Simulation summary

| Formula | Case | Method | WBI of the Si–As bond to the leaving group | net atomic charge of the silicon centre from intrinsic atomic orbitals [e] | IAO partial charge of the leaving arsenic atom [e] |
|---|---|---|---|---|---|
| second transition state in the aqueous cleavage of the Si-As bond of SiH2(OH)-AsH2 (a cluster model of arsenic-doped silicon) by F⁻ with NH4⁺ | 3 further explicit waters, etchant at 1 mol/L, its parts already together, associative path; at this point: Si-As breaks | ωB97M-V/SMD//B3LYP-D4 | 0.28 | 1.34 | -0.57 |